Calculated properties

crystal; symmetry; system; theory; remark; result
dissociative attachment of a free electron to an isolated SnF molecule producing Sn and F⁻; -; -; CCSD(T)//ωB97X-D3(BJ); "not checked against measurements; an atom's spin-orbit lowering may be too small"; thermochemical reaction threshold ΔE(0 K) 1.55 eV
bulk YF3; Pnma; etch reaction YF3(s) + NH3(g) → YF3(NH3)(g); HSE06-D3(BJ)//r2SCAN+rVV10; only r2SCAN+rVV10 has a lab check's verdict; overall reaction energy per atom removed 3.16 eV
InGaZnO4; P2/m, no. 10; Mn dopant on a Ga site, ordered cations, spin moment of 4 μB in the 0 charge state and 5 μB in the -1 charge state; DD-r2SCAN + one-dimensional multiphonon theory with HSE06 coupling; such values missed their lab check badly, and real capture can be far faster; direct nonradiative multiphonon electron capture cross section at T = 300 K, initial charge state 0 1.8e-16 cm²
Ge in place of one Si atom 3.1 Å below the Ni-terminated δ-Ni2Si(100) surface; -; axes b < a < c; r2SCAN+rVV10 on rescaled rev-vdW-DF2 geometries; "the same calculation in rev-vdW-DF2 missed its lab check on pure metals; the clean slab may be magnetic"; substitution energy E_sub (Ge on the Si site, elemental solid reference states) 0.80 eV
Ni3Al; Pm-3m; H trapped at a vacancy of Al, H next to 5 Ni, one Ni atom moved from its own site to a site of Al; RPBE on rescaled r2SCAN geometries; "not checked against measurements; run without spin, though r2SCAN would give the crystal moments; run without spin, though it lies lower with spin"; "interstitial H–vacancy binding energy without zero-point correction (positive = attractive) 0.24 eV; H–vacancy binding energy (relative to interstitial H, positive for attraction, with r2SCAN ZPE correction) 0.25 eV"
oxidation of the Si–H bond in the silicon cluster model SiH2(SiH3)–H by HO2⁻ in aqueous solution; -; 3 more waters included explicitly, 1 mol dm⁻³ etchant, oxidation proceeds stepwise; ωB97M-V/C-PCM//B3LYP-D4; this method missed its lab check; "free energy of the pre-reaction complex with respect to the isolated reactants at 25 °C 22.5 kJ/mol; activation free energy from the separated reactants to the first transition state (Si–O bond formation) at 25 °C 24.4 kJ/mol; G_rel of the intermediate (adduct, 25 °C, separated reactants as reference) 12.9 kJ/mol; second transition-state free energy at 25 °C for oxygen–hydrogen bond formation with hydrogen transfer and cleavage of the Si–H and O–O bonds, referenced to infinitely separated reactants 77.7 kJ/mol; product-complex free energy at 25 °C, referenced to the free reactants -417.8 kJ/mol"
monolayer GaSe-type AlTe on a polar monolayer of α-In2Se3; -; 1×1 on 1×1 cells, the polar layer strained to fit, the polar layer's dipole away from GaSe-type AlTe, which lies on its sixfold side; rev-vdW-DF2; not checked against measurements; "valence band edge of GaSe-type AlTe relative to the vacuum below the polar layer -4.689 eV; conduction band offset (GaSe-type AlTe's edge minus the polar layer's) 1.537 eV; conduction band edge of GaSe-type AlTe relative to the vacuum below the polar layer -2.939 eV"
NH2/NH-terminated amorphous Si3N4 (4.3 NH2/nm², 4.3 NH/nm²); -; reaction N-H* + BCl3 → N-BCl2* + HCl, supercell area 1.16 nm², p_gas = 10 Pa; transition-state theory on rev-vdW-DF2//r2SCAN+rVV10; "this method missed its lab check on sticking probabilities; its edge-sharing tetrahedra may be unusually reactive; one patch of a glass that a learned potential made; the adsorbed by-product has given its proton to another atom; the slab has a lower form"; log10 of the back-reaction rate constant in s⁻¹ at 250 °C 11.0
gaseous InFI⁻; -; singlet, anion of: fluoroiodoindium; ωB97X-D3(BJ); -; ZPE correction 0.042 eV
Pt(MeCp)Me3 adsorbed on hydroxylated monoclinic HfO2(-111), with 2.3 terminal OH and 2.3 bridging OH per nm²; -; non-dissociative adsorption, θ = 0.76 nm⁻²; r2SCAN+rVV10; -; "surface preparation energy (distortion to the adsorption geometry) 0.12 eV; adsorbate deformation energy 0.07 eV; interaction energy between the distorted adsorbate and distorted surface -1.21 eV; nonlocal dispersion contribution to the adsorption energy -0.61 eV"
SiI2OCH(CH3)2/C54-TiSi2(111) (Si-terminated); -; -; optB88-vdW//rev-vdW-DF2; the same calculation in rev-vdW-DF2 missed its lab check; formation energy w.r.t. CH4(g), H2O(g), SiH4(g), HI(g) and H2(g) -1.75 eV
zinc-blende GaSb; F-43m; In on Ga's site, neutral; DFT (PBEsol); -; d_In–Sb (4 nearest Sb) 2.78 Å